DFT results

Crystal & System & Method & Remark & Segregation energy from a substitutional site in bulk CoSi (negative if bound) [eV] \\
\hline
Cl substituting for Si at the coincidence interface of B20 CoSi(001) with two sheets of graphene & substituting on the most open Si site, one solute atom per 0.77 nm², matched at 4:15 surface cells, rotated by 15°, graphene strained by 0.8% and -3% & r2SCAN+rVV10 & not checked against measurements; an idealized interface, with no sites tried inside the graphene; r2SCAN probably overstates its magnetism; may not be fully relaxed; the host has moments that may be an artifact; the interface was relaxed in a higher electronic state; the solute relaxes over 1 Å off that site & -4.46 \\
Mn replacing Si at the commensurate interface of B20 CoSi(001) with O-terminated α-quartz SiO$_{2}$(0001) & substituting for Si 1.7 Å from the interface plane, one solute atom per 1.54 nm², matched at 8:7 surface cells, rotated by 0°, SiO2 strained by 2.9% and 1.8% & DFT-r2SCAN & not checked against measurements; an idealized interface, with no sites tried inside the SiO2; the partner has distorted; r2SCAN probably overstates its magnetism; the host has moments that may be an artifact; the interface was relaxed in a higher electronic state & -0.93 \\
P substituting for Co at the coincidence interface of B20 CoSi(001) with Ta-terminated WC-type TaN(0001) & substituting for Co 1.1 Å from the interface plane, one solute atom per 1.54 nm², matched at 8:21 surface cells, rotated by 0°, TaN strained by -0.5% and -1.5% & DFT-r2SCAN & not checked against measurements; an idealized interface, with no sites tried inside the TaN; r2SCAN probably overstates its magnetism; a lower, rearranged form isn't counted; the host has moments that may be an artifact; the interface was relaxed in a higher electronic state & -2.64 \\